r2SCAN run on La3Ir2In3 [P-62m, hexagonal] finished: Ir NQCC (absolute value) = 556 MHz, highest Ir NQR frequency = 278 MHz
HSE06 + SOC run on Y2P4O13 [C2221, orthorhombic], free carriers (electrons) finished: Seebeck coefficient S at T = 300 K and doping concentration 1e+21 cm⁻³ = 2 μV K⁻¹
r²SCAN+rVV10 run on rutile-type IrO2 (100)/Fe2P-type Pd2Si (10-10) finished: interface separation energy = 2.59 J/m^2, minimum interfacial distance = 1.66 Å, contact potential across the interface = 1.56 eV
r²SCAN + SOC run on CsAgMnSe2 [I-4m2, tetragonal] finished: μ_orb of Mn (spins ∥ c) = 0.014 μB, Mn orbital moment for magnetization along [1 −1 0] = 0.014 μB
HSE06 + SOC run on ZrSiTe [P4/nmm, tetragonal], free carriers (electrons) finished: Seebeck coefficient S at T = 600 K and doping concentration 1e+20 cm⁻³ = -9 μV K⁻¹, Seebeck coefficient S at T = 600 K and doping concentration 1e+21 cm⁻³ = -4 μV K⁻¹
r²SCAN + SOC run on CsMnFeCl6 [P312, trigonal] finished: μ_orb of Mn (spins ∥ c) = 0.004 μB, μ_orb of Fe (spins ∥ c) = 0.032 μB, μ_orb of Cl (spins ∥ c) = 0.002 μB, Mn orbital moment for magnetization along [110] = 0.003 μB, Fe orbital moment for magnetization along [110] = 0.034 μB, Cl orbital moment for magnetization along [110] = 0.002 μB
r²SCAN with HSE06 band edges run on delafossite CuAlO2 [R-3m, rhombohedral], manganese replacing copper, in the growth that favours it most finished: formation energy at the VBM for charge state +1 = 0.40 eV
r2SCAN run on Y2ScAl [P4mm] finished: Y 4d PDOS at E_F (states/eV/Y atom) = 0.80, Sc 3d PDOS at E_F (states/eV/Sc atom) = 0.66, Al 3p PDOS at E_F (states/eV/Al atom) = 0.28
r²SCAN+rVV10 run on ordered AgAlTe1.5S0.5 [C2, monoclinic] finished: square root of the a-axis mean-square displacement of Te at 298 K = 0.128 Å, √⟨u_b²⟩ of Te at 298 K = 0.120 Å, 298 K rms displacement ⟨u_c²⟩^(1/2) of tellurium atoms = 0.116 Å, square root of the a-axis mean-square displacement of S at 298 K = 0.106 Å, √⟨u_b²⟩ of S at 298 K = 0.119 Å, 298 K rms displacement ⟨u_c²⟩^(1/2) of sulfur atoms = 0.120 Å
r²SCAN + SOC run on MnFeRuAs [F-43m, cubic] finished: magnetic anisotropy constant K = -1.27 MJ/m³, E_MAE = -0.20 meV per magnetic atom
r2SCAN run on TaIrZn [Cmcm] finished: Ir NQCC (absolute value) = 195 MHz, highest Ir NQR frequency = 105 MHz
r2SCAN run on Ca2IrZnN [P4/mmm, tetragonal], 193Ir Mössbauer resonance finished: electric quadrupole splitting at the iridium nucleus = -6.86 mm/s, principal component of the electric field gradient at the iridium site = -44.5 ×10²¹ V/m², Ir quadrupolar asymmetry parameter η_Q = 0.00
r2SCAN run on La3IrGa3Sn2 [P-62m, hexagonal], 193Ir Mössbauer resonance finished: electric quadrupole splitting at the iridium nucleus = 0.32 mm/s, principal component of the electric field gradient at the iridium site = 2.09 ×10²¹ V/m², Ir quadrupolar asymmetry parameter η_Q = 0.00
r²SCAN + SOC run on Ta3MnFe8 [R3m, rhombohedral] finished: μ_orb of Mn (spins ∥ c) = -0.004 μB, orbital moment of Mn for a-axis magnetisation = -0.006 μB
r²SCAN+rVV10 run on kesterite-type Cu2ZnGeTe4 (100)/tetragonal AgAlSe2 (101) finished: interface separation energy = 0.39 J/m^2
r2SCAN run on SrYAuS3 [Cmcm, orthorhombic], 197Au Mössbauer resonance finished: electric quadrupole splitting at the gold nucleus = 1.63 mm/s, principal component of the electric field gradient at the gold site = 13.4 ×10²¹ V/m², Au quadrupolar asymmetry parameter η_Q = 0.98
r2SCAN run on Ba2PdAu [P4/mmm], 197Au Mössbauer spectrum finished: electric quadrupole splitting at the gold nucleus = -0.29 mm/s, principal component of the electric field gradient at the gold site = -2.71 ×10²¹ V/m², Au quadrupolar asymmetry parameter η_Q = 0.00
r2SCAN run on Pd3PtAu6 [P21/m, monoclinic] finished: principal component of the electric field gradient at the platinum site = -5.75 ×10²¹ V/m², Pt quadrupolar asymmetry parameter η_Q = 0.24
r²SCAN + SOC run on TiVAu [P4/nmm, tetragonal] finished: μ_orb of Ti (spins ∥ c) = 0.031 μB
r2SCAN run on SrIrGa5 [P4/mmm] finished: principal component of the electric field gradient at the iridium site = 2.32 ×10²¹ V/m², Ir quadrupolar asymmetry parameter η_Q = 0.00, Ir NQCC (absolute value) = 45.8 MHz, highest Ir NQR frequency = 22.9 MHz
r2SCAN run on Cu6Au2Zn [C2/m, monoclinic], 197Au Mössbauer resonance finished: electric quadrupole splitting at the gold nucleus = -1.88 mm/s, principal component of the electric field gradient at the gold site = -17.4 ×10²¹ V/m², Au quadrupolar asymmetry parameter η_Q = 0.33
r2SCAN run on KZn2(BO3)Br2 [R32, rhombohedral], at 300 K finished: grain-interior phonon thermal conductivity parallel to a at 100 nm grain size = 1.5 W/(m K), b-axis lattice thermal conductivity of a single 100 nm grain = 1.5 W/(m K), intragranular κ_lat along the c axis (grain size 100 nm) = 0.65 W/(m K)
HSE06 run on FeCr2Se4 [C2/m] finished: calculated direct band gap = 1.50 eV
PBE0 run on rhombohedral LaAlO3 [R-3c, rhombohedral], strontium replacing lanthanum neighboring nitrogen replacing oxygen (remark: N_O–Sr_La(+5) may not be converged) finished: (+5/+3) transition level above the valence band = 0.83 eV
PBE run on rock salt LiI finished: highest Γ phonon frequency (with NAC) = 268 cm^-1, ω_LO(Γ) = 268 cm^-1
HSE06 run on BaLaCr2O8 [C2, monoclinic] finished: calculated bandgap energy = 0.39 eV
r2SCAN run on BaAu2Zn6 [P4/mmm, tetragonal] finished: principal component of the electric field gradient at the gold site = -10.6 ×10²¹ V/m², Au quadrupolar asymmetry parameter η_Q = 0.00
r2SCAN run on PuAuAs2 [P4/nmm, tetragonal] finished: Pu 6d PDOS at E_F (states/eV/Pu atom) = 0.077, Pu 5f PDOS at E_F (states/eV/Pu atom) = 0.79, Au 5d PDOS at E_F (states/eV/Au atom) = 0.019, As 4s PDOS at E_F (states/eV/As atom) = 0.013, As 4p PDOS at E_F (states/eV/As atom) = 0.14
r2SCAN run on AuInZrS3 [Cmcm, orthorhombic], 197Au Mössbauer resonance finished: electric quadrupole splitting at the gold nucleus = -3.01 mm/s, principal component of the electric field gradient at the gold site = -27.5 ×10²¹ V/m², Au quadrupolar asymmetry parameter η_Q = 0.44
HSE06 + SOC run on interface of In0.4375Al0.5625P with Al0.5Ga0.5As on a (001) GaAs substrate finished: conduction band offset E_c(Al0.5Ga0.5As) − E_c(In0.4375Al0.5625P) = 0.227 eV
r²SCAN + SOC run on TlMnBr4 [P-1, triclinic] finished: manganese orbital moment m_orb for the [1 0.59 −0.16] spin direction = 0.042 μB, manganese orbital moment m_orb for the [1 −0.51 0.10] spin direction = 0.026 μB
r²SCAN+rVV10 and r²SCAN run on Ba2SiSe2S2 [P21/m] finished: effective mass of the hole polaron = 3.7 m₀